crystal & space group & case & functional & remark & change in the work function from the clean surface's [eV] \\
\hline
Cu & Fm-3m & N adatom on the (111) surface, fcc-hollow adsorption of N midway between close-packed steps (type B, triangular microfacet), 3-fold coordinated by terrace Cu, N–N spacing 7.6 Å in the step direction, unreconstructed vicinal (332) with 11.7 Å terraces & DFT (PBEsol) & converged only to about 0.04 eV & 0.24 \\